Computed values

At the r2SCAN level, iron disilicide (FeSi2) (P4/mmm) (-2% uniaxial strain along [001]) shows a lattice constant a of 2.692 Å, a lattice constant c of 5.006 Å, a density of 5.126 g/cm³, a mean distance to the nearest neighbour of 2.310 Å, a shortest distance from Fe to its first shell of neighbours of 2.336 Å and a longest distance from Fe to its first shell of neighbours of 2.336 Å. In the lab, unstrained FeSi2 (ferdisilicite (tetragonal), P4/mmm) shows a density of 4.99 g/cm³. In the lab, unstrained FeSi2 (ζ, tP3, P4/mmm) shows a = 2.69 Å.